First-principles data

HISS gives a K2NiF4-type Ca₂SiO₄(001) slab (film 17.4 angstroms in thickness) a calculated band gap of 4.73 eV.